First-principles data

| crystal | space group | case | method | density of states within about 0.2 eV of the Fermi level [states/eV per atom] |
|---|---|---|---|---|
| Ca2RuSi2 | C2/m | (010) surface, 4.3 Å film | r2SCAN+rVV10 | 0.666 |
| Ni3GeSi2 | - | (001)-oriented slab, ~8 Å thick ({101} of the parent tetragonal lattice), outermost Ni replaced by Pt | DFT (PBEsol) | 0.451 |
| hexagonal Ta2Ni3Ge | P6_3/mmc | (10-10)-oriented surface, slab thickness = 8.4 Å | HSE12 | 0.632 |
| cubic MgPtAs | F-43m | (110)-oriented surface, slab thickness = 10.7 Å | DFT (LDA) | 0.355 |
| Sc2Al3Ge2 | - | (100)-oriented slab, roughly 10 angstroms thick, using the ordered phase's crystallographic axes, outermost aluminum atoms replaced by indium | DFT (PBEsol) | 0.489 |
| trigonal ScAu2Zn2Ga | P-3m1 | - | HISS | 0.274 |
| LaNb2Al4 | I4/mmm | (100) surface, 10.5 Å film | DFT (PBEsol) | 0.716 |
| rhombohedral PdAuBi6 | R-3 | (11-20)-oriented surface, slab thickness = 7.0 Å | DFT (PBEsol) | 0.419 |
| monoclinic ZnAl3 | C2/m | (010)-oriented surface, slab thickness = 4.2 Å | hybrid DFT (HSE06) | 0.313 |
| tetragonal NiCuAl2 | P4/mmm | (110)-oriented surface, slab thickness = 4.1 Å | SCAN+rVV10 | 0.321 |
| tetragonal ScZn2Ga2 | I4/mmm | (100)-oriented surface, slab thickness = 3.9 Å | hybrid DFT (HSE06) | 0.279 |
| Sr4IrPd | C2/c | (001) surface, 12.8 Å film | r2SCAN+SOC | 0.558 |